{"compound": "NbOI2", "space_group": "C2", "method": "r²SCAN+D4", "total magnetic moment per atom [μB per atom]": 0.00}
{"compound": "NaLiTiSe₃", "space_group": "Cm", "method": "r2SCAN meta-GGA", "total magnetic moment per atom [μB per atom]": 0.00}
{"compound": "CaAc2Te4", "space_group": "I-42d", "method": "r²SCAN+rVV10", "total magnetic moment per atom [μB per atom]": 0.00}
{"compound": "KGe₂SiP₃", "space_group": "Pmc2₁", "method": "r²SCAN+rVV10", "total magnetic moment per atom [μB per atom]": 0.00}
{"compound": "BaNbO₂N", "space_group": "Pmma", "method": "HSE06 hybrid DFT", "total magnetic moment per atom [μB per atom]": 0.00}
{"compound": "Zr₃ZnC", "space_group": "Pm3̄m", "method": "DFT (PBEsol)", "total magnetic moment per atom [μB per atom]": 0.00}
{"compound": "GaSi₃P", "space_group": "Pmn2₁", "method": "r2SCAN meta-GGA", "total magnetic moment per atom [μB per atom]": 0.00}
{"compound": "LiLa₆Al₃Se₁₄", "space_group": "P3", "method": "r2SCAN meta-GGA", "total magnetic moment per atom [μB per atom]": 0.00}
{"compound": "PbSn", "space_group": "P4/mmm", "method": "DFT (PBEsol)", "total magnetic moment per atom [μB per atom]": 0.00}
{"compound": "WOF₂", "space_group": "C2/m", "method": "r²SCAN+rVV10", "total magnetic moment per atom [μB per atom]": 0.00}
{"compound": "Ca₂(CN₂)F₂", "space_group": "P2/m", "method": "HSE06 hybrid DFT", "total magnetic moment per atom [μB per atom]": 0.00}
{"compound": "MgNi₄Be₃", "space_group": "P4/mmm", "method": "r2SCAN meta-GGA", "total magnetic moment per atom [μB per atom]": 0.00}
{"compound": "CuAuS", "space_group": "Cmcm", "method": "HSE06 hybrid DFT", "total magnetic moment per atom [μB per atom]": 0.00}
{"compound": "Cd₂PCl₂", "space_group": "P2₁/c", "method": "r²SCAN+rVV10", "total magnetic moment per atom [μB per atom]": 0.00}
{"compound": "Sr₂GaSiC₆", "space_group": "P6̄m2", "method": "DFT (PBEsol)", "total magnetic moment per atom [μB per atom]": 0.00}
{"compound": "BaCaPb", "space_group": "P4/nmm", "method": "r2SCAN meta-GGA", "total magnetic moment per atom [μB per atom]": 0.00}
{"compound": "TlCuSe2", "space_group": "I-42d", "method": "r2SCAN meta-GGA", "total magnetic moment per atom [μB per atom]": 0.00}
{"compound": "CaZnGe", "space_group": "P6̄m2", "method": "r2SCAN meta-GGA", "total magnetic moment per atom [μB per atom]": 0.00}
{"compound": "SrAg₂Bi₂", "space_group": "P4/nmm", "method": "r2SCAN meta-GGA", "total magnetic moment per atom [μB per atom]": 0.00}
{"compound": "Lu7Pd2Te2", "space_group": "Imm2", "method": "r2SCAN meta-GGA", "total magnetic moment per atom [μB per atom]": 0.00}
{"compound": "GeTe", "space_group": "Pmc2₁", "method": "r²SCAN+rVV10", "total magnetic moment per atom [μB per atom]": 0.00}
{"compound": "Pt₃In₂S₂", "space_group": "R3̄m", "method": "r2SCAN meta-GGA", "total magnetic moment per atom [μB per atom]": 0.00}
{"compound": "K3Pd4Bi4", "space_group": "Pm", "method": "r²SCAN+rVV10", "total magnetic moment per atom [μB per atom]": 0.00}
{"compound": "Zr3Te4", "space_group": "P-3m1", "method": "r²SCAN+D4", "total magnetic moment per atom [μB per atom]": 0.00}